Simulation summary

KCu2(SO4)2(OH)2 (C2/m, monoclinic) / DFT-r2SCAN / opposite-spin valence band edge below the VBM 0.12 eV / spin splitting between the conduction band edges 0.10 eV